intermetallic Fe$_{3}$Co$_{2}$Ni$_{3}$ (space group P3m1)
functional: DFT (LDA)
density of states within about 0.4 eV of the Fermi level: 1.423 states/eV per atom
spin polarisation near the Fermi level: -8.40 %
largest spin moment on one atom: 2.163 μB

cadmium zinc sulfide (CdZn$_{2}$S$_{3}$) (space group Cc), (010) surface plane, d$_{slab}$ = 17.6 Å
functional: SOGGA
remark: doubtful: it includes the strain energy of another functional's geometry
surface energy: 0.48 J/m2

zirconium titanium tungsten silicide (Zr$_{3}$TiWSi$_{3}$) (space group P-6c2), hafnium incorporated on the titanium sublattice ($\mathrm{Hf_{Ti}}$), 1 of 4 replaced
functional: DFT-PBEsol
density of states within about 0.4 eV of the Fermi level: 0.599 states/eV per atom

scandium titanium rhodium boride (Sc$_{2}$TiRh$_{5}$B$_{2}$) (space group P4/mbm), carbon incorporated on the boron sublattice ($\mathrm{C_{B}}$), 1 of 8 replaced
functional: r2SCAN+SOC
density of states within about 0.4 eV of the Fermi level: 0.304 states/eV per atom

ordered In$_{0.8}$Al$_{0.2}$P$_{0.4}$Sb$_{0.6}$ (space group P1), neutral hydrogen interstitial ($\mathrm{H_{i}}$), 30-atom host supercell
functional: DFT-r2SCAN
largest shift of a host atom: 0.477 Å

intermetallic Co$_{5}$Cu$_{2}$Al$_{7}$ (space group P4/mmm), iridium incorporated on the cobalt sublattice ($\mathrm{Ir_{Co}}$) (site 2 of 3), x_Ir = 20%
functional: DFT-PBEsol
net spin moment of the cell: 0.076 μB
largest spin moment on one atom: 0.210 μB

Mg2Ge2Se3Te3 (space group Cm)
functional: r2SCAN+rVV10
density of states within about 0.4 eV of the Fermi level: 0.137 states/eV per atom

(100)-oriented intermetallic W$_{2}$IrRh surface (space group I4/mmm), d$_{slab}$ = 5.8 Å
functional: r2SCAN+D3(BJ)
density of states within about 0.2 eV of the Fermi level: 0.871 states/eV per atom